Simulation summary

Compound  Space group  Method  Result
triclinic C15H13MnNO5  No. 2  r2SCAN+rVV10  effective DOS Nv (T = 300 K) 7.1e+20 per cm³; energy offset ΔE to the next same-spin valence band 0.32 eV; E_VBM − E_VBM(opposite spin) 0.01 eV
orthorhombic AlCu2F6  No. 58  r2SCAN  effective DOS Nv (T = 300 K) 2.1e+21 per cm³; energy offset ΔE to the next same-spin valence band 0.00 eV; E_VBM − E_VBM(opposite spin) 1.10 eV
RbMnSeCl6  P1  r2SCAN+U+rVV10  effective DOS Nv (T = 300 K) 3.9e+20 per cm³; energy offset ΔE to the next same-spin valence band 1.05 eV; E_VBM − E_VBM(opposite spin) 0.10 eV
monoclinic CeSrBr6  No. 15  r2SCAN+rVV10  effective DOS Nv (T = 300 K) 4e+20 per cm³; splitting of the top two valence bands 0.01 eV
rhombohedral FeCoLa2O6  No. 148  r2SCAN+U  effective DOS Nv (T = 300 K) 1.1e+20 per cm³; energy offset ΔE to the next same-spin valence band 0.04 eV; E_VBM − E_VBM(opposite spin) 0.31 eV
tetragonal Fe25Ba6S27  No. 115  r2SCAN  effective DOS Nv (T = 300 K) 6.8e+20 per cm³; energy offset ΔE to the next same-spin valence band 0.00 eV; E_VBM − E_VBM(opposite spin) 0.02 eV
Cs2UBr5Cl  I4mm  r2SCAN+U  effective DOS Nv (T = 300 K) 1.8e+20 per cm³; energy offset ΔE to the next same-spin valence band 0.01 eV; E_VBM − E_VBM(opposite spin) 0.91 eV
monoclinic Cr2Na2SbS6  No. 12  r2SCAN  effective DOS Nv (T = 300 K) 1.7e+20 per cm³; energy offset ΔE to the next same-spin valence band 1.22 eV; E_VBM − E_VBM(opposite spin) 1.08 eV
rhombohedral Mn3MgO7  No. 148  r2SCAN+U  effective DOS Nv (T = 300 K) 3.7e+20 per cm³; energy offset ΔE to the next same-spin valence band 0.03 eV; E_VBM − E_VBM(opposite spin) 0.27 eV
triclinic C12H20CuN12Na2O18  No. 2  r2SCAN+rVV10  effective DOS Nv (T = 300 K) 7.6e+20 per cm³; energy offset ΔE to the next same-spin valence band 0.90 eV; E_VBM − E_VBM(opposite spin) 0.83 eV
monoclinic Al3EuCaO7  No. 4  r2SCAN  effective DOS Nv (T = 300 K) 5.1e+20 per cm³; energy offset ΔE to the next same-spin valence band 0.00 eV; E_VBM − E_VBM(opposite spin) 0.31 eV
monoclinic VSr2Cl6  No. 14  r2SCAN+U+rVV10  effective DOS Nv (T = 300 K) 3e+20 per cm³; energy offset ΔE to the next same-spin valence band 0.00 eV; E_VBM − E_VBM(opposite spin) 2.28 eV